crystal & system & functional & remark & result \\
\hline
acetic acid adsorbed on Mo(110), with half a layer of O in threefold hollows (2×1) & molecular adsorption, coverage 0.89 nm⁻² & vdW-DF2 & not checked against measurements & ΔE_ads (negative means binding) -1.00 eV \\
wurtzite gallium(III) nitride & substitutional arsenic on the gallium site, charge +1, spin 1/2, about C3v symmetry, nucleus: Ga with 4 N at 1.95 Å, 3.03 Å from the atom with the most spin & r2SCAN on HSE06 geometries & this charge is never the stable one; the isotropic part lacks core polarization; in a test radical the isotropic part was over 25% off the all-electron value & isotropic hyperfine parameter a(⁶⁹Ga) -9.67 MHz; b(⁶⁹Ga) (axial hf term, A∥ = a + 2b) 0.50 MHz \\
dangling bond on a Ge atom back-bonded to three Ge atoms, with H added, near the interface between SiO₂ and Ge(001) & Ge side of interface 1, d = 0.7 Å & DFT (r2SCAN) & one site in one model; a lower structure may be missing; not checked against measurements & passivation energy E_pass vs. molecular H₂ (EF = Ev + Eg/2 of Ge, exothermic if negative) -0.41 eV \\
Mo/N-terminated β-Mo₂N(001) covered with atomic carbon & surface cell area 1.08 nm² & optB88-vdW//rev-vdW-DF2 & not checked against measurements; the surface itself rearranges & mean reaction energy per adsorbate for forming the adlayer from CH₄(g) and H₂(g), at 6.5 nm⁻² 1.04 eV; mean reaction energy per adsorbate for forming the adlayer from CH₄(g) and H₂(g), at 7.4 nm⁻² 1.15 eV \\
clean Al(111) surface after uptake of 7.3 O atoms/nm² & reaction 1/2 O2(g) → O(surface), 0.83 nm² surface cell & r2SCAN+rVV10 & this method missed its lab check & mean energy change of the reaction on going from zero to this coverage -4.89 eV; mean ΔE_rxn from 4.8 nm⁻² up to this coverage -5.01 eV \\
clean a-HfO₂ surface & MoCl5 adsorbed, 1.19 nm² supercell & transition-state theory on rev-vdW-DF2//r2SCAN+rVV10 & this method missed its lab check on desorption; one patch of a glass that a learned potential made & molecular desorption activation energy from the local Arrhenius slope at 250 °C 2.71 eV; common logarithm of k_des in s⁻¹ for the molecularly adsorbed species leaving intact at 150 °C -13.8; common logarithm of k_des in s⁻¹ for the molecularly adsorbed species leaving intact at 250 °C -7.6; common logarithm of k_des in s⁻¹ for the molecularly adsorbed species leaving intact at 350 °C -3.4; common logarithm of k_des in s⁻¹ for the molecularly adsorbed species leaving intact at 450 °C -0.4 \\
amorphous In-Ga-Zn-O (In:Ga:Zn = 2:1:2) & Ga atom (bonded to 5 O; 3.91 Å from the defect) at an O vacancy (charge 0; the missing O was bonded to 1 In, 1 Ga and 1 Zn; nearest metals Zn at 1.7 Å, In at 1.8 Å, Ga at 2.4 Å, Zn at 2.9 Å and In at 3.2 Å) & HSE06 on r2SCAN geometries & such values missed their lab check; a learned potential made the glass & nuclear quadrupole coupling constant C_Q of ⁷¹Ga -18.3 MHz \\
the gas-phase dissociative ionization e⁻ + Ge2H6 → GeH3⁺ + GeH3 + 2 e⁻ & - & PBE0-D3(BJ)//ωB97X-D3(BJ) & not checked against measurements & minimum energy thermochemically required for the reaction at 0 K 10.94 eV \\